{"compound": "WRu3Al2", "space_group": "P4/mmm", "method": "PET-OMat-S (machine-learned potential)", "bulk modulus K [GPa]": 220}
{"compound": "CdZn₂HgSe₃Te", "space_group": "Cm, No. 8", "method": "PET-OMAD-S (machine-learned potential)", "polycrystalline transverse sound velocity [km s⁻¹]": 1.754, "Debye temperature ΘD from the average sound velocity [K]": 196.2}
{"compound": "Ti3Cu2Al4", "space_group": "C2/m", "system": "(001) surface, 20.3 Å film", "method": "DFT-r2SCAN", "average nearest-neighbor distance [angstrom]": 2.519, "film thickness t from the outermost nuclear positions [angstrom]": 18.72, "shortest nearest-neighbor distance [angstrom]": 2.386}
{"compound": "Mg3La2Co2", "space_group": "C2/m", "system": "(100) surface, 5.0 Å film", "method": "DFT-PBEsol", "D(E) averaged from about 0.2 eV below to about 0.2 eV above EF [states/eV per atom]": 0.838, "maximum spin magnetic moment on a single atom [μB]": 0.001, "spin polarisation near the Fermi level [%]": 8.37}
{"compound": "Ca₃Cu₂Zn₂Sb₄", "space_group": "P3̄m1, No. 164", "system": "gallium substituting for zinc (GaZn), substitution level 1/6", "method": "DFT-r2SCAN", "substitution energy E_sub [eV]": 0.77}
{"compound": "Pt2NiZn", "space_group": "I4/mmm", "system": "(100) surface, 3.9 Å film", "method": "DFT-r2SCAN", "average nearest-neighbor distance [angstrom]": 2.559, "film thickness t from the outermost nuclear positions [angstrom]": 2.321, "shortest nearest-neighbor distance [angstrom]": 2.540}
{"compound": "Zn₇Se₆Te", "space_group": "Imm2, No. 44", "method": "DFT-r2SCAN", "unit cell dimension a [angstrom]": 4.055, "length of lattice vector b [angstrom]": 28.38, "c-axis lattice parameter [angstrom]": 5.721}
{"compound": "Ga4N3P", "space_group": "I-42m", "system": "neutral P vacancy, 32-atom cell, from the pure elements", "method": "MACE-MPA-0 (machine-learned potential)", "formation energy E_f [eV]": 1.70}
{"compound": "Hf₃GaC₂", "space_group": "P6₃/mmc, No. 194", "method": "HSEsol", "D(E) averaged from about 0.4 eV below to about 0.4 eV above EF [states/eV per atom]": 0.189}
{"compound": "Sr₂Pd₃AuGa₄", "space_group": "P4̄m2, No. 115", "system": "neutral interstitial gold (Auᵢ), 30 atoms/cell", "method": "DFT-r2SCAN", "D(E) averaged from about 0.4 eV below to about 0.4 eV above EF [states/eV per atom]": 0.441}
{"compound": "BaIn₂O₄", "space_group": "Fd3̄m, No. 227", "method": "DFT-PBEsol", "effective mass of electrons [m0]": 0.30}
{"compound": "TiNiCu₂", "space_group": "P4/nmm, No. 129", "system": "(101) facet, thickness t = 8.8 Å", "method": "DFT-HSE06", "computed Eg [eV]": 0.00}
{"compound": "IrAl₃", "space_group": "P6₃/mmc, No. 194", "system": "lithium substituting for iridium (LiIr), 5.56% Li substitution", "method": "HSEsol", "D(E) averaged from about 0.4 eV below to about 0.4 eV above EF [states/eV per atom]": 0.168}
{"compound": "La₄Pt₂AuPb", "space_group": "Pmm2, No. 25", "method": "DFT-r2SCAN", "mean atomic volume [Å³/atom]": 28.0}
{"compound": "Ni₅Sb₂", "space_group": "P1̄, No. 2", "system": "tin substituting for antimony (SnSb) (10-fold site), substitution level 1/8", "method": "DFT-PBEsol", "substitution energy E_sub [eV]": -0.08}
{"compound": "Si₄CGe₃", "space_group": "Cm, No. 8", "method": "DFT-PBEsol", "unit cell dimension a [angstrom]": 12.39, "length of lattice vector b [angstrom]": 3.689, "c-axis lattice parameter [angstrom]": 6.438, "mass per unit volume [g/cc]": 3.925, "average nearest-neighbor distance [angstrom]": 2.172, "conventional unit cell angle β [°]": 100.1}
{"compound": "cubic perovskite strontium metasilicate", "system": "selenium substituting for oxygen (SeO), substitution level 1/24", "method": "DFT (LDA)", "remark": "doubtful: it includes the strain energy of another functional's geometry", "substitution energy E_sub [eV]": 8.31}
{"compound": "CdGeN2", "space_group": "Pna21", "system": "(010) surface, 13.7 Å film", "method": "DFT-PBEsol", "surface energy σ [J m⁻²]": 1.56}
{"compound": "La3CrAlS7", "space_group": "P63", "system": "Se substituting for S (site 1 of 3), 1 in 14", "method": "DFT (LDA)", "remark": "doubtful: it includes the strain energy of another functional's geometry", "substitution energy E_sub [eV]": 0.74}
{"compound": "NbRuPt2", "space_group": "P4/mmm", "system": "neutral H interstitial, 32-atom cell", "method": "HISS", "D(E) averaged from about 0.4 eV below to about 0.4 eV above EF [states/eV per atom]": 0.441}
{"compound": "Ni₃InSnSe₂", "space_group": "R3̄m, No. 166", "system": "phosphorus substituting for selenium (PSe), substitution level 1/8", "method": "LAK", "D(E) averaged from about 0.4 eV below to about 0.4 eV above EF [states/eV per atom]": 0.448}
{"compound": "Ag₂CdSiSeTe₃", "space_group": "Cm, No. 8", "system": "(010) facet, thickness t = 17.5 Å", "method": "DFT-HSE06", "CBM depth below vacuum [eV]": 4.28}
{"compound": "BaB6", "space_group": "Pm-3m", "system": "(311) surface, 5.1 Å film", "method": "DFT-r2SCAN", "CBM depth below vacuum [eV]": 2.90}
{"compound": "Zr6PtGe2", "space_group": "P31m", "system": "neutral Pt-on-Ge antisite, 27-atom cell, from the pure elements", "method": "TM", "remark": "doubtful: it includes the strain energy of another functional's geometry", "formation energy E_f [eV]": 1.06}
{"compound": "PdAgO₂", "space_group": "P2/m, No. 10", "system": "neutral palladium vacancy (VPd) (6-fold site), 24-atom host supercell, chemical potentials taken from the elemental phases", "method": "DFT-PBEsol", "formation energy E_f [eV]": 3.50}
{"compound": "Cd₃ZnSe₂Te₂", "space_group": "Amm2, No. 38", "system": "neutral tellurium-on-zinc antisite defect (TeZn), 32 atoms/cell", "method": "DFT-PBEsol", "computed ε(lowest unoccupied) − ε(highest occupied) [eV]": 0.000}
{"compound": "Ti3VWC5", "space_group": "R3m", "system": "neutral V vacancy, 40-atom cell, from the pure elements", "method": "DFT-r2SCAN", "formation energy E_f [eV]": 4.80}
{"compound": "TiNb₄C₄", "space_group": "I4/m, No. 87", "method": "DFT-PBEsol", "D(E) averaged from about 0.4 eV below to about 0.4 eV above EF [states/eV per atom]": 0.432}
{"compound": "Ti4NbCN4", "space_group": "R3m", "system": "neutral N vacancy (site 4 of 4), 40-atom cell, from the pure elements", "method": "DFT-PBEsol", "formation energy E_f [eV]": 2.27}
{"compound": "Al5P2AsSb2", "space_group": "Imm2", "method": "TASK", "harmonic mean of the directional hole effective masses [m0]": 0.323}
{"compound": "Mg₄PtCu", "space_group": "I422, No. 97", "system": "(100) facet, thickness t = 12.8 Å", "method": "v2-sregTM", "vacuum work function [eV]": 3.48}
{"compound": "HfWO₄", "space_group": "I4₁md, No. 109", "method": "DFT-PBEsol", "elastic tensor component C33 [GPa]": 372.4, "elastic tensor component C44 [GPa]": 90.23, "Poisson's ratio νH in the Hill approximation": 0.341, "isotropic aggregate VP [km s⁻¹]": 6.109, "polycrystalline transverse sound velocity [km s⁻¹]": 2.998, "Debye temperature ΘD from the average sound velocity [K]": 440.7}